Computed values

Formula & Symmetry & System & observed & Method & Remark & Result \\
\hline
the aqueous cleavage of the Si-N bond of Si(NHSiH3)3-NH2 (a cluster model of silicon nitride) by water (helped by H3PO4) & - & 3 further explicit waters, etchant at 1 mol/L, an alternative to the lowest path found, associative path & - & LC-ωPBE-D3(BJ)/SMD//B3LYP-D4 & this method missed its lab check; ωB97M-V's Si-N barriers are far below those from measured etch rates & Gibbs energy barrier at 25 °C (largest rise from the reactants or any minimum reached first) 36.2 kJ/mol \\
α-cristobalite SiO$_2$(101) with a single-silanol density of 4.9 nm⁻² & - & band of the bend of OH bonded to Ga and Si (one mode per cell) at the reacting site after the step Ga-O-H* + HfCl4 → Ga-O-HfCl3* + HCl (earlier: GaMe3 binds at O-H and loses Me as CH4, then H2O replaces the grafted group's Me with OH, releasing CH4 (twice)), simulation cell of 1.6 nm² & - & rev-vdW-DF2 & not checked against measurements; the product may have lower forms & infrared intensity (per cell, field normal to the surface) 19 km/mol \\
the gas-phase oxidative addition Ir(MeCp) + HBr → IrH(MeCp)Br & - & - & - & ωB97X-D3(BJ) & - & Hirshfeld charge on the Ir in the product 0.11 e \\
gas-phase reaction Hf(CH3O)(MeCp)2(CH3) + cyclo[CH2SiH2CH2SiH2] → Hf(CH2SiH2CH2SiH2OCH3)(MeCp)2(CH3) & - & second reactant: a molecular model of a carbosilane ring of two Si; surface modeled: a low-k organosilicate & - & ωB97X-D3(BJ) & - & Hf-O distance (reacting bond in the first reactant) 1.95 Å; Hf-O Mayer bond order (reacting bond in the first reactant) 1.03; Hirshfeld charge on the Hf in the first reactant 0.56 e; Si-C distance (reacting bond in the second reactant) 1.89 Å; Si-C Mayer bond order (reacting bond in the second reactant) 1.03; Hirshfeld charge on the Si at the reaction site in the second reactant 0.34 e \\
gas-phase abstraction Ni(dmap)2 + CH$_3$ → Ni(CH$_3$N(CH$_3$)CHCH(CH$_3$)O)(dmap) + CH$_4$ & - & dmap: 1-dimethylamino-2-propoxide & - & ωB97M-V//ωB97X-D3(BJ) & - & Eckart tunneling factor at the highest transition state (100 °C) 11; Eckart tunneling factor at the highest transition state (200 °C) 3.9; Eckart tunneling factor at the highest transition state (300 °C) 2.5; Eckart tunneling factor at the highest transition state (400 °C) 1.9 \\
reaction Co(tmeda)Cl2* + Si(CH3)3* → Co(tmeda)Cl* + SiCl(CH3)3* on Co(0001) & - & tmeda: tetramethylethylenediamine & - & harmonic transition-state theory on r2SCAN+rVV10//rev-vdW-DF2 & the same calculation in rev-vdW-DF2 missed its lab check on barriers; a pose with a barely broken bond is lower; the barrier may be far too high, as the path may not begin at the reactant's lowest pose; the path may not begin at the reactant's pose; only an estimate, as no saddle converged & log10 of the backward rate constant in s⁻¹ (300 °C, per site at unit coverages) 2.7 \\
reaction Ru(Me-amd)2(CO)2(g) + 4 HCOOH(g) → Ru(s) + 4 HCN(g) + 10 CO(g) + 11 H2(g) & - & Me-amd: N,N'-dimethylacetamidinate & - & rev-vdW-DF2 & this method missed its lab check, putting depositions too far uphill & reaction free energy with each gas at 1 bar (300 °C) 0.28 eV \\
Mo(110), with half a layer of O in threefold hollows (2×1), then modified (added F: 7.2 per nm²) & - & recoil ejection of F from the surface, 1.12 nm² slab at 0 K, F launched at 5.287 eV along the outward normal from 0.02 Å below the top atom, 3 bonds to substrate Mo, single run & - & r2SCAN molecular dynamics & - & rise of the F (at 7.6 fs) 0.54 Å; rise of the F (at 16.56 fs) 1.07 Å; rise of the F (at 25.85 fs) 1.50 Å; rise of the F (at 39.94 fs) 2.03 Å; rise of the F (at 56.84 fs) 2.56 Å \\
F on N's site with added H near the interface of Si3N4 on the polar faces of GaN & - & d = 3.2 Å into GaN, interface 1: Ga-polar GaN(0001)/Si$_3$N$_4$ & - & hybrid DFT (HSE06) & one site in one model; a metastable level; its depth differs with its charge; this method missed its lab check & transition level above valence band of GaN (+3/+2) 2.34 eV; transition level above valence band of GaN (+2/+1) 0.29 eV \\
wurtzite GaN & P63mc & P on N's site next to interstitial H, net spin 1 μB at charge 0 and 0 μB at charge -1, in a metastable form at charge 0 & - & DFT (r2SCAN) & one charge is never the lowest (negative U); such values missed their lab check & relaxation energy (charge 0, from the geometry of charge -1) 0.50 eV; Huang Rhys factor (charge 0, from the geometry of charge -1) 12; effective phonon energy (charge 0, along the 0/-1 configuration coordinate) 33 meV; relaxation energy (charge -1, from the geometry of charge 0) 0.74 eV; Huang Rhys factor (charge -1, from the geometry of charge 0) 15; effective phonon energy (charge -1, along the 0/-1 configuration coordinate) 43 meV \\
H$_3$PO$_4$-assisted hydrolysis of the Si–Si bond in the silicon cluster model SiH(OH)$_2$-SiH$_3$ in aqueous solution & - & 3 more waters included explicitly, 1 mol dm⁻³ etchant, proceeds directly with no adduct & - & LC-ωPBE-D3(BJ)/SMD//B3LYP-D4 & this method missed its lab check & Gibbs energy of the reactant complex relative to the separated reactants (25 °C) 23.4 kJ/mol; Gibbs energy of the transition state relative to the separated reactants (Si-O forms, Si-Si breaks and 2 H transfers, 25 °C) 116.3 kJ/mol; Gibbs energy of the product complex relative to the separated reactants (25 °C) -85.1 kJ/mol \\
bromellite (BeO) & - & P-for-Be substitution, defects of charge +1 at 1×10²⁰ cm⁻³, 300 K, single-mode relaxation time approximation, no scattering by free electrons or holes & - & r2SCAN + T-matrix and Boltzmann transport & this method missed its lab check on dopants that give free carriers; the defect's scattering is probably a little low & phonon frequency (below which 50% of the heat is carried) 10 THz; phonon mean free path (below which 50% of the heat is carried) 29 nm \\
O interstitial in low-density amorphous InGaZnO$_4$ (5.53 g/cm³) & - & - & - & HISS & a learned potential made the glass; not checked against measurements; it may sooner change its charge at some sites; a lower hop is often missed & standard deviation over sites of the lowest single-hop barrier (charge -2, the spare oxide ion moves on) 0.39 eV \\
bixbyite In$_2$O$_3$ & - & Sn-for-In substitution adjacent to a C-for-O substitution, charge 0, spin 1/2, on the In site with 6 O at a mean 2.18 Å, about C1 symmetry, nucleus: Sn with 5 O at 2.09 to 2.16 Å and 1 C at 2.12 Å, part of the defect, 2.12 Å from the atom with the most spin & - & DD-PBE0 on HSE06 geometries & - & net spin on the atom (in its Voronoi cell) -0.001 electrons \\
amorphous In-Ga-O with In:Ga = 1:1 & - & In atom (with a share of the trapped electrons; neighbours O at 2.18, 2.20, 2.27 and 2.33 Å; nearest metal Ga at 2.60 Å; 2.45 Å from the defect) at interstitial H (charge -1; as a hydroxyl; nearest metals In at 2.4 Å, Ga at 2.6 Å, In at 2.8 Å, Ga at 3.1 Å and Ga at 3.3 Å) & - & HSE06 on r2SCAN geometries & such values missed their lab check, which had only other elements; a learned potential made the glass; metals trap two of the electrons, and in HSE06 such forms are almost never as stable as charge +1; the sign means little, as η is near 1 & quadrupole coupling C_Q of ¹¹⁵In -347 MHz; field-gradient asymmetry η 0.88 \\
dissociation of adsorbed CH$_3$CH$_2$OH into adsorbed CH$_3$CH$_2$O and H on PF$_3$-precovered Rh(111) (3.0 PF$_3$ per nm²) & - & A = 1.01 nm² & - & r2SCAN+rVV10//rev-vdW-DF2 & not checked against measurements; the slab's lower magnetic state isn't used & reaction energy (each species adsorbed separately) -0.28 eV \\
AlAs & F-43m & P = 8 GPa, hydrostatic and constant & AlAs (zincblende, F-43m) at ambient pressure: a = 5.661 Å (298 K) & DFT (r2SCAN) & - & lattice constant a 5.512 Å \\
amorphous In-Zn-O with In:Zn = 1:1 & - & Zn atom (bonded to 4 O; 3.94 Å from the defect) at an O vacancy holding one H (charge +1; as H on metal; the missing O was bonded to 1 In and 3 Zn; nearest metals In at 1.8 Å, Zn at 2.1 Å, Zn at 2.3 Å, Zn at 3.1 Å and Zn at 3.3 Å) & - & HSE06 on r2SCAN geometries & such values missed their lab check; a learned potential made the glass; includes a lasting rearrangement of the glass; the sign means little, as η is near 1 & quadrupole coupling C_Q of ⁶⁷Zn 17.2 MHz \\
zinc-blende InAs & F-43m & Cd on In's site, charge -1, no free-carrier scattering, 1e20 defects/cm³ & - & PBEsol (partly with r2SCAN force constants) + T-matrix and Boltzmann transport & the same calculation in r2SCAN missed its lab check on dopants that give free carriers; the defect's scattering is probably a little low; the host's gap nearly or wholly closes in this functional & mean phonon-defect scattering rate (0.5 THz) 0.020 ns⁻¹; mean phonon-defect scattering rate (1 THz) 1.4 ns⁻¹; mean phonon-defect scattering rate (1.5 THz) 21 ns⁻¹; mean phonon-defect scattering rate (2 THz) 22 ns⁻¹ \\
RuAl & Pm-3m & vacancy-mediated migration of In, Ru-site substitutional–vacancy pair, vacancy also on the Ru site & - & optB86b-vdW on r2SCAN geometries & not checked against measurements & solute-vacancy binding energy (positive if they attract) 0.21 eV \\
O vacancy near the interface of SiO$_2$ on the (0001) and (000-1) faces of 4H-SiC & - & 3.5 Å into the amorphous SiO2 from interface 1, the Si face, (0001), of 4H-SiC against SiO2, total charge 0, reaction: Si-Si + NH3 → Si-NH2 + H-Si & - & DFT (r2SCAN) & one path at one site in one model; the bonds that change differ from those named; not checked against measurements & energy of the initial state relative to the neutral site alone and NH3 in the gas -0.62 eV; energy of the final state relative to the neutral site alone and NH3 in the gas -1.04 eV \\
polar orthorhombic (Pca21) Hf0.5Zr0.5O2 with La on 6.25% of the cation sites, Gd on 6.25% of the cation sites and compensating vacancies on 3.12% of the O sites & - & stress-free, one quasi-random Hf14Zr14La2Gd2O62 cell, uniform polarization reversal with oxygen crossing the cation planes, through Pbcm & - & r2SCAN+rVV10 & 4f levels left out & volume per cation site (at the transition state) 34.18 Å³; calculated band gap (at the transition state) 3.73 eV \\
C-type La$_2$O$_3$ & - & Nb-for-La substitution, at the 24d position, 6 × O at ⟨d⟩ = 2.45 Å, all Δμ = 0 relative to the elements & - & hybrid DFT (HSE06) & a hybrid suits this metal reservoir poorly; not checked against measurements & formation energy with Fermi level in mid gap 1.11 eV; most stable charge with Fermi level in mid gap 2 e; formation energy with Fermi level at valence band top (charge +2) -3.83 eV; formation energy with Fermi level at valence band top (charge +1) 0.12 eV; formation energy with Fermi level at valence band top (charge 0) 4.18 eV; formation energy with Fermi level at valence band top (charge -1) 8.74 eV \\
reactant complex of the gas-phase protolysis Co(tmeda)Cl2 + H2O2 → Co(tmeda)(OOH)Cl + HCl & - & quartet; tmeda: tetramethylethylenediamine & - & PBE0-D3(BJ)//ωB97X-D3(BJ) & not checked against measurements & enthalpy at 298 K relative to the separated reactants -60.7 kJ/mol \\